Computed values

MACE-MPA-0 (machine-learned potential) gives Ca4SnAs in I4mm an elastic constant C44 of 23.04 GPa, a VRH Poisson's ratio of 0.247, a longitudinal sound speed in the polycrystalline material of 4.460 km/s, a transverse elastic wave velocity in the polycrystal of 2.584 km/s and an elastic Debye temperature θD of 273.9 K.

LDA gives Cu2GaAlO4 in P2/m (remark: doubtful) a harmonic average of the effective mass of holes over crystal directions of 1.016 mₑ.

PBEsol predicts that SrVSn2Si2 in Amm2 (on the lattice of SrTiSn2Si2) has a net magnetization of 0.39 μB per atom.

PBEsol gives PtNi3GeSi in P3m1 a length of lattice vector a of 3.936 Å, a unit cell dimension c of 11.18 Å, a theoretical density of 10.45 g/cc and a mean nearest-neighbor separation of 2.358 Å.

In experiments on TaCo3 (Pm-3m), the density is 12.25 g/cm³ (α, Cu3Au type, X-ray density, metastable phase, X-ray diffraction) and a = 3.647 Å (α, fcc). PBE predicts that γ′-TaCo3 has a theoretical density of 12.38 g/cc, a mean nearest-neighbor separation of 2.570 Å, a length of lattice vector a of 3.634 Å and an average of the 12 shortest interatomic distances from the Ta site of 2.570 Å.

HSE06 predicts that HfTiCl8 in P2 (+3% uniaxial strain along [001], other dimensions held) has a computed electronic band gap of 3.67 eV.

PET-MAD-S 1.6 (machine-learned potential) predicts that TaVO5 in I4mm (on the lattice of TaNbO5) has a softest optical mode frequency at q = 0 (negative if unstable) of -352.7 cm⁻¹.

LAK gives Cr3Mn3Bi2 in P-6m2 (remark: doubtful) a net magnetization of 1.11 μB per atom.

PBEsol predicts that PtCu2 in C2/m has a D(E) averaged from about 0.2 eV below to about 0.2 eV above EF of 0.490 states/eV per atom.

PET-OMat-S (machine-learned potential) predicts that RuCoNi2Si8 in Cm (+1.8% shear strain between [100] and [010]) has a total energy per atom referenced to zero strain of 0.538 meV atom⁻¹ and a shear stress of 0.721 GPa.

SevenNet-0 (machine-learned potential) gives Cs2AgScCl6 in P4/mmm an elastic constant C44 of 7.24 GPa.

LDA gives Ta2Mo2S7Se in P3m1 (+0.75% biaxial strain in the (0001) plane) a D(E) averaged from about 0.4 eV below to about 0.4 eV above EF of 0.330 states/eV per atom.